First-principles data

crystal; case; theory; remark; binding energy before reaction (negative if bound) [eV]
unpassivated Si(100) p(2×2) surface with buckled dimers; reaction HfCp(NMe2)3 → Hf(C5H5)(NMe2)2* + NMe2* (dissociative adsorption), 1.18 nm² cell; rev-vdW-DF2//r2SCAN+rVV10; not checked against measurements; -1.93
α-cristobalite SiO₂(101) terminated by 4.9 non-geminal single silanol groups per nm²; "reaction O-Mn(C5H5)* + H2 → O-MnH* + CpH (co-reactant's ligand exchange; following O-H* + MnCp2 → O-Mn(C5H5)* + CpH; the grafted Mn is bonded to one O and one OH of the surface), 1.63 nm² cell"; r2SCAN+rVV10; "not checked against measurements; the reference surface isn't in its lowest form; the reference surface relaxed to a lower form"; -0.07